Simulation summary

[DFT (PBEsol)] GaMoHf (space group Imma): aggregate compressional wave velocity VP = 5.045 km s⁻¹, polycrystalline transverse sound velocity = 2.752 km s⁻¹, Debye temperature from elastic constants = 356.1 K
[DFT-LDA] ordered Mg0.25Hg0.75Se (space group P-43m): aggregate compressional wave velocity VP = 3.228 km s⁻¹, polycrystalline transverse sound velocity = 1.417 km s⁻¹, Debye temperature from elastic constants = 158.2 K
[PET-OMat-S (machine-learned potential)] MoTa2Ti (space group F-43m): aggregate compressional wave velocity VP = 4.010 km s⁻¹, polycrystalline transverse sound velocity = 1.216 km s⁻¹, Debye temperature from elastic constants = 159.9 K
[PET-MAD-S 1.6 (machine-learned potential)] AlZn7 (space group Fm-3m): aggregate compressional wave velocity VP = 3.711 km s⁻¹, polycrystalline transverse sound velocity = 1.556 km s⁻¹, Debye temperature from elastic constants = 214.6 K
[DFT (PBEsol)] W3Ta2Zr (space group P2/m): aggregate compressional wave velocity VP = 4.379 km s⁻¹, polycrystalline transverse sound velocity = 1.966 km s⁻¹, Debye temperature from elastic constants = 257.0 K
[PET-OMat-S (machine-learned potential)] ZrRuSe (space group F-43m): aggregate compressional wave velocity VP = 5.584 km s⁻¹, polycrystalline transverse sound velocity = 3.102 km s⁻¹, Debye temperature from elastic constants = 386.2 K
[rVV10] Sn6SiO8 (space group F-43m): aggregate compressional wave velocity VP = 3.715 km s⁻¹, polycrystalline transverse sound velocity = 2.050 km s⁻¹, Debye temperature from elastic constants = 254.6 K
[DFT (PBEsol)] LaInSiGe (space group P3m1): aggregate compressional wave velocity VP = 4.176 km s⁻¹, polycrystalline transverse sound velocity = 2.200 km s⁻¹, Debye temperature from elastic constants = 255.3 K
[PET-OMat-S (machine-learned potential)] SnAlAg (space group F-43m): aggregate compressional wave velocity VP = 3.455 km s⁻¹, polycrystalline transverse sound velocity = 1.140 km s⁻¹, Debye temperature from elastic constants = 136.8 K
[PET-OMAD-S (machine-learned potential)] Rh4ScMg (space group F-43m): aggregate compressional wave velocity VP = 5.870 km s⁻¹, polycrystalline transverse sound velocity = 3.108 km s⁻¹, Debye temperature from elastic constants = 413.2 K
[SevenNet-l3i5 (machine-learned potential)] MgLaCuZn (space group F-43m): aggregate compressional wave velocity VP = 4.024 km s⁻¹, polycrystalline transverse sound velocity = 2.046 km s⁻¹, Debye temperature from elastic constants = 246.1 K
[DFT (PBEsol)] ordered TiSi0.25Ge0.75 (space group Cm): aggregate compressional wave velocity VP = 6.487 km s⁻¹, polycrystalline transverse sound velocity = 3.679 km s⁻¹, Debye temperature from elastic constants = 490.2 K
[PET-OMat-S (machine-learned potential)] PdMoTa2 (space group Fm-3m): aggregate compressional wave velocity VP = 4.437 km s⁻¹, polycrystalline transverse sound velocity = 1.911 km s⁻¹, Debye temperature from elastic constants = 250.9 K
[DFT (PBEsol)] Al2Be2Si2P5N (space group P1): aggregate compressional wave velocity VP = 8.420 km s⁻¹, polycrystalline transverse sound velocity = 4.877 km s⁻¹, Debye temperature from elastic constants = 642.4 K
[DFT (PBEsol)] RhCoTa10 (space group I4/mmm): aggregate compressional wave velocity VP = 4.253 km s⁻¹, polycrystalline transverse sound velocity = 1.862 km s⁻¹, Debye temperature from elastic constants = 245.1 K
[PET-OMat-S (machine-learned potential)] ZrCa6Se2S6 (space group Fm-3m): aggregate compressional wave velocity VP = 5.504 km s⁻¹, polycrystalline transverse sound velocity = 3.270 km s⁻¹, Debye temperature from elastic constants = 366.8 K